First-principles data

| compound | symmetry | case | functional | remark | result |
|---|---|---|---|---|---|
| the aqueous cleavage of the In-As bond of In(OH)2(H2O)-AsH2 (a cluster model of InAs) by HF | - | 2 further explicit waters, etchant at 1 mol/L, a path on which the metal first binds the new group | PBE0-D3(BJ)/SMD//B3LYP-D4 | this method missed its lab check; the change with temperature is unreliable; the metal has fewer neighbors than in many solids, so may react far more easily than its film; the metal may hold too few waters; ωB97M-V's barriers on metals are below measured ones | log10 of the per-bond transition state theory rate in s⁻¹ at 80 °C in 1 M etchant -1.2 |
| AlN | - | V(N)–Mg(Al) complex, charge +1, spin 1/2, about Cs symmetry, nucleus: Al with 3 N at 1.82 to 1.83 Å, 3.6 Å from the atom with the most spin | HSE06 hybrid DFT | the isotropic part lacks core polarization | isotropic hyperfine parameter a for ²⁷Al -7.35 MHz; ²⁷Al dipolar hyperfine coupling b (A∥ = a_iso + 2b) 4.15 MHz |
| SiCl2(ads) → SiCl(ads) + Cl(ads) on Mo3Si(110) (Si termination, F precoverage 14.8 nm⁻²) | - | periodic surface cell of 1.35 square nanometres | rev-vdW-DF2 | this method missed its lab check on clean surfaces' barriers; the layer has a lower arrangement that the search missed; the barrier may be too high, as the path starts above the reactants' lowest state; the surface itself rearranges; counts from the reactant's rearranged layer; the top may be too high, as its layer is in a higher form than the reactant's; may include a further rebuilding of the surface; any barrier to entering the layer is left out; only an estimate, as no saddle converged | ETS relative to the gas-phase reactant -0.37 eV |
| cyclo[CCH(O)CH2CH2CCHCHCH2] adsorbed on Rh(100) | - | - | rev-vdW-DF2 | - | shortest O–Rh bond length between adsorbate and surface 2.08 Å; shortest C–Rh bond length between adsorbate and surface 2.02 Å; oxygen–carbon bond length in the adsorbate 1.44 Å; maximum C–C bond distance in the adsorbate 1.55 Å |
| the reaction Ir(MeCp)(cod)* → Ir(cyclo[CCH2CH2CHCHCH2CH2CH])(MeCp)* + H* on Ir(111) precovered with 5.0 O per nm² | - | 1.61 nm² cell, cod: 1,5-cyclooctadiene | r²SCAN+rVV10//rev-vdW-DF2 | the same calculation in rev-vdW-DF2 missed its lab check on clean surfaces' barriers; any barrier to entering the layer is left out | ETS relative to the gas-phase reactant -1.04 eV |
| isolated F atom on suspended monolayer h-BN with one N monovacancy | - | relaxed defect asymmetric between its two sides, one designated the upper | rev-vdW-DF2 on r²SCAN+rVV10 geometries | r2SCAN+rVV10 missed the one such barrier measured; partly strain, at r2SCAN+rVV10's lattice constant | ETS for permeation (relative to the free atom) -3.08 eV; energy relative to ½ F2 at the transition state for passing through -1.90 eV; saddle-point energy for passage through the sheet, relative to the pristine-sheet adatom -1.00 eV |
| pristine Ru(0001) | - | band of the symmetric Ru-Si stretch of Si bonded to three Ru (one mode per cell) at the reacting site after the step SiH2* → SiH* + H* (earlier: SiH4 dissociates at its bond to H, then the fragment gives H to the face), slab model with a cell area of 1.0 nm² | rev-vdW-DF2 | such values missed their lab check in r2SCAN+rVV10; one H had left the Si atom beforehand, which the equation doesn't show; the product may have lower forms | wave number (harmonic) 362 1/cm |
| free-standing wurtzite (P6_3mc) GaN(0001) slab with 6 cation layers | - | 2×2 slab, Cl⁻ on the positive side and H⁺ on the negative side, each at a coverage of 2 per 35 Å² | r²SCAN+rVV10 | not checked against measurements | distance between cation planes 1 and 2, counting from the positively polarised side 2.599 Å; distance between cation planes 2 and 3, counting from the positively polarised side 2.579 Å; distance between cation planes 3 and 4, counting from the positively polarised side 2.577 Å; distance between cation planes 4 and 5, counting from the positively polarised side 2.577 Å; distance between cation planes 5 and 6, counting from the positively polarised side 2.582 Å |
| MgO | - | diffusion of O-site F via O vacancies, path: the lowest for long-range travel, charge +3 | HSE06 hybrid DFT | the pair may not be bound; not checked against measurements | migration energy 1.56 eV; volume of migration, defined as +∂Em/∂p 5.8 Å3; dE_m/dε for in-plane biaxial strain, (001) plane (ε > 0 in tension, min. over orientations) -88 meV/%; biaxial strain sensitivity of the activation energy for migration, (001) plane, tension positive, signed maximum over orientations -72 meV/%; lowest (signed) strain coefficient of the migration energy among orientations, under uniaxial tension along [110] -114 meV/%; max. dE_m/dε over orientations (uniaxial stress ∥ [110], tensile ε > 0) 45 meV/% |
| polar orthorhombic HfO2 | Pca21, No. 29 | Mg(Hf)–C(O) complex, charge +1, spin 1/2, on the O site with 3 Hf at a mean 2.10 Å, about C1 symmetry, nucleus: O with 4 Hf at 2.09 to 2.29 Å, 2.59 Å from the atom with the most spin | r²SCAN on HSE06 geometries | the electron may be partly the host's own | e²qQ/h for ¹⁷O -1.28 MHz; atomic spin population (Voronoi partitioning) 0.025 electrons |
| Ga2O3 | R-3c, No. 167 | α-Al2O3 structure type, tensile axis ∥ [2-1-10], other σij = 0 | r2SCAN meta-GGA | past the first instability in r2SCAN | min. Ga-O distance at max. stress (neighbors defined at zero strain) 1.88 Å; largest separation of initially neighbouring gallium and oxygen atoms at the highest stress reached 2.38 Å |
| MgAl2O4 spinel | Fd-3m | Er on Mg's site, in the growth that favours it most, with chemical potentials relative to the elements of -1.71 eV for Er and -0.73 eV for Mg | r²SCAN with HSE06 band edges + a polaron self-interaction correction | the guest's 4f shell is frozen; not checked against measurements | formation energy (charge 0, Fermi level at VBM) 3.76 eV |
| Zn on S's site in free-standing monolayer 2H-MoS2 | - | - | HSE06 hybrid DFT | such sites, shapes and spins missed their lab check | spin magnetic moment per supercell, charge state -1 1 Bohr magnetons; shortest Zn–Mo bond length, charge state -1 2.57 Å; Bader charge of Zn for the defect in charge state -1 0.38 e |
| polar Pca2₁ ZrO2 containing Y on 12.5% of cation sites together with compensating O-site vacancies on 3.12% of O sites | - | εxx = εyy = +2% referred to the polar phase's (111) plane, this phase's own lowest-energy orientation, one SQS realization, Zr28Y4O62 | HSE06 on r²SCAN+rVV10 geometries | not checked against measurements; the polar phase is strongly distorted; a more distorted form of the stress-free polar phase is lower; the best-oriented polar phase is strongly distorted | HOMO offset relative to the polar Pca2_1 film, with levels aligned at the anions 0.00 eV; conduction band edge relative to that of the polar Pca21 film, with levels aligned at the anions 0.00 eV |
| the first transition state in the aqueous cleavage of the Ta-O bond of TaO(OH)2-OTaO(OH)2 (a cluster model of Ta2O5) by F⁻ | - | 1 further explicit water, etchant at 1 mol/L, a path on which the metal first binds the new group; at this point: Ta-F forms | ωB97M-V/SMD//B3LYP-D4 | - | Wiberg bond order (WBO) of the tantalum–oxygen bond to the leaving group 0.95; q_IAO(central Ta) 1.97 e; partial charge on the leaving oxygen from intrinsic atomic orbital analysis -0.84 e; Wiberg bond index (WBI) for the incipient Ta–F bond 0.04 |
| ZnMgSe2 | P-4m2, No. 115 | Sb(Mg) center, chemically ordered alloy | DD-RSH-CAM | - | luminescence band width at 300 K for capture of a hole by the defect with charge 0 0.48 eV |